1. W2Mo2S7Te in Pm, monoclinic, Br_Te, 1/4 substitution: r2SCAN+D3(BJ) substitution energy 0.42 eV
2. Ga2AsBi in I-42d, tetragonal, (110) facet, thickness t = 6.4 Å: r2SCAN ionization potential 4.62 eV
3. Mn3Co in P6_3/mmc, hexagonal: PET-OMat-S (machine-learned potential) volume 10.6 Å³ per atom
4. Sc2Ir3Rh3B4 in P2/m, monoclinic, Ru_Ir (site 1 of 2), 1/6 substitution: LDA (remark: doubtful) net spin moment of the cell 0.001 μB
5. MgTaIr2 in P4/mmm, tetragonal, V_Ta^×, 32-atom simulation cell: LDA density of states within about 0.4 eV of the Fermi level 0.433 states/eV per atom
6. Zr4AlGe7 in C2, monoclinic, V_Ge^× (site 3 of 5), 48-atom simulation cell: r2SCAN density of states within about 0.4 eV of the Fermi level 0.264 states/eV per atom
7. CoPt3Ni2 in C2/m, monoclinic: SevenNet-l3i5 (machine-learned potential) formation energy -0.06 eV per atom
8. TaSn3S4Se4 in Pm, monoclinic, Te_Se (site 1 of 3), 1/8 substitution: rVV10 density of states within about 0.4 eV of the Fermi level 0.278 states/eV per atom